| formula | symmetry | case | method | result |
|---|---|---|---|---|
| InAlN<sub>2</sub> (indium aluminum nitride) | Cm, No. 8 | +1.2% (100) biaxial strain | r²SCAN | maximum distance from In to its first-shell neighbors 2.206 Å; out-of-plane strain normal to (100) -0.812 % |
| Al1 In1 P1 Sb1 | Pmm2, No. 25 | pressure: 2 GPa | GGA-PBEsol | maximum distance from In to its first-shell neighbors 3.222 Å; (V − V<sub>0</sub>)/V<sub>0</sub> -2.776 % |
| In2 Se1 Te1 | Cm, No. 8 | -1.6% uniaxial deformation along [100] | PBE+D3(BJ) | maximum distance from In to its first-shell neighbors 2.843 Å; avg. transverse strain ε<sub>T</sub> 0.453 % |
| As3 Ga3 In4 Sb4 | Cm, No. 8 | pressure: 1.5 GPa | r²SCAN | maximum distance from In to its first-shell neighbors 2.805 Å; (V − V<sub>0</sub>)/V<sub>0</sub> -2.668 % |
| thortveitite-type In2Ge2O7 | C2/m | at 2.5 GPa | GGA-PBE | maximum distance from In to its first-shell neighbors 2.240 Å; (V − V<sub>0</sub>)/V<sub>0</sub> -1.875 % |
| Al2 Ga1 In1 O1 S5 | P1, No. 1 | +3% (001) biaxial strain | GGA-PBEsol | maximum distance from In to its first-shell neighbors 2.744 Å; out-of-plane strain normal to (001) -1.633 % |
| Sr<sub>2</sub>Cu<sub>3</sub>InO<sub>7</sub> (strontium copper indium oxide) | Pmmm, No. 47 | pressure: 2 GPa | GGA-PBE | maximum distance from In to its first-shell neighbors 2.352 Å; (V − V<sub>0</sub>)/V<sub>0</sub> -1.589 % |
| In<sub>3</sub>AlSb<sub>4</sub> (indium aluminum antimonide) | Pmm2, No. 25 | -0.75% (100) biaxial strain | GGA-PBEsol | maximum distance from In to its first-shell neighbors 2.806 Å; out-of-plane strain normal to (100) 0.544 % |
| In<sub>5</sub>GaAl<sub>2</sub>N<sub>8</sub> (indium gallium aluminum nitride) | Cm, No. 8 | -3.6% (001) biaxial strain | r²SCAN | maximum distance from In to its first-shell neighbors 2.214 Å; out-of-plane strain normal to (001) 2.908 % |
| Cu2In2S3Se | C2 | +0.5% uniaxial strain along [010] | GGA-PBEsol | maximum distance from In to its first-shell neighbors 2.590 Å; avg. transverse strain ε<sub>T</sub> -0.201 % |
| In3 S1 Se2 | Cm, No. 8 | +1% (100) biaxial strain | PBE+D3(BJ) | maximum distance from In to its first-shell neighbors 2.805 Å; out-of-plane strain normal to (100) -0.593 % |
| In<sub>3</sub>Sb (indium antimonide) | Pmm2, No. 25 | -2.4% (100) biaxial strain | LDA | maximum distance from In to its first-shell neighbors 3.407 Å; out-of-plane strain normal to (100) 1.648 % |
| Ga<sub>3</sub>Al<sub>2</sub>InSb<sub>6</sub> (gallium aluminum indium antimonide) | Cm, No. 8 | +1.6% uniaxial deformation along [100] | GGA-PBEsol | maximum distance from In to its first-shell neighbors 3.396 Å |
| Ba<sub>4</sub>InNbO<sub>8</sub> (barium indium niobium oxide) | C2/m, No. 12 | +3% (100) biaxial strain | r²SCAN | maximum distance from In to its first-shell neighbors 2.322 Å; out-of-plane strain normal to (100) -2.246 % |
| GaIn<sub>2</sub>As<sub>3</sub> (gallium indium arsenide) | Cmcm, No. 63 | pressure: 4 GPa | GGA-PBEsol | maximum distance from In to its first-shell neighbors 2.755 Å; (V − V<sub>0</sub>)/V<sub>0</sub> -7.449 % |
| Ag2In | Pmm2 | - | GGA-PBE | maximum distance from In to its first-shell neighbors 3.530 Å |
| As1 Ga1 In1 Sb1 | Pmm2, No. 25 | - | GGA-PBEsol | maximum distance from In to its first-shell neighbors 2.775 Å |
| Cu<sub>7</sub>In<sub>3</sub> intermetallic | C2, No. 5 | +1% uniaxial deformation along [010] | GGA-PBE | maximum distance from In to its first-shell neighbors 2.989 Å |
| As1 Ga2 In1 P2 | Imm2, No. 44 | -2.4% uniaxial deformation along [100] | GGA-PBEsol | maximum distance from In to its first-shell neighbors 2.577 Å; avg. transverse strain ε<sub>T</sub> 0.574 % |
| Ga1 In5 P2 Sb4 | Cm, No. 8 | -1% (001) biaxial strain | GGA-PBE | maximum distance from In to its first-shell neighbors 2.872 Å; out-of-plane strain normal to (001) 0.621 % |
| InAgO (indium silver oxide) | Pma2, No. 28 | -1.6% uniaxial deformation along [010] | rev-vdW-DF2 | maximum distance from In to its first-shell neighbors 2.179 Å; avg. transverse strain ε<sub>T</sub> 0.772 % |